When monoclinic In3NAsSb (Cm) is calculated with LAK (remark: doubtful: it includes the strain energy of another functional's geometry), the E_form is -0.07 eV per atom.
We ran DFT-LDA on orthorhombic Rh2CoNiTi3Al (Amm2) (remark: doubtful: it includes the strain energy of another functional's geometry) and found that its E_form is -0.65 eV per atom.